First-principles data

At the DFT (r2SCAN) level, RbK3Na2As2 [P3m1] shows a harmonic mean of the directional hole effective masses of 0.935 m0.
At the r2SCAN+D3(BJ) level, a 2D sheet of CaPS3 [R-3] (3 layers) shows a harmonic mean of the directional hole effective masses of 2.199 m0.
According to r2SCAN+D3(BJ), a 2D sheet of HfZr3Se8 [R-3m] (3 layers) has a harmonic mean of the directional hole effective masses of 0.201 m0.
At the HLE16 level, InAl3P2Sb2 [C2] shows a harmonic mean of the directional hole effective masses of 0.297 m0.
According to DFT (r2SCAN), Ag2Cu3F8 [C2/m] (remark: doubtful) has a harmonic mean of the directional hole effective masses of 2.129 m0.
At the optB86b-vdW level, ZnGa4As4S [R3m] shows a harmonic mean of the directional hole effective masses of 0.089 m0.
At the DFT (LDA) level, In2Ga2SSe3 [Pm] shows a harmonic mean of the directional hole effective masses of 0.232 m0.
According to DFT-PBEsol, MgZnC2N4 [P2/m] (remark: doubtful) has a harmonic mean of the directional hole effective masses of 0.774 m0.
According to mBJ, Mg2Al3GaS4Se4 [P1] (remark: doubtful) has a harmonic mean of the directional hole effective masses of 1.918 m0.
At the DFT (r2SCAN) level, Zn2WMoN4 [P-6m2] shows a harmonic mean of the directional hole effective masses of 0.733 m0.
According to DFT (r2SCAN), Ba2PbF6 [Immm] has a harmonic mean of the directional hole effective masses of 3.057 m0, a shear modulus (VRH average) of 24.94 GPa, an E_Hill of 66.55 GPa, a Voigt-Reuss-Hill Poisson ratio ν_VRH of 0.334, a longitudinal sound speed in the polycrystalline material of 4.147 km/s and a polycrystalline transverse sound velocity of 2.069 km/s.
According to DFT-PBEsol, Ag2AlGaTe4 [I-4] has a harmonic mean of the directional hole effective masses of 0.159 m0, a shear modulus (VRH average) of 17.83 GPa, an E_Hill of 47.76 GPa, a maximum phonon frequency at Γ (simulation cell) of 297.8 cm-1, a formation energy referenced to the I-42d phases of AgAlTe2 and AgGaTe2 of 0.956 meV/atom and a Voigt-Reuss-Hill Poisson ratio ν_VRH of 0.340.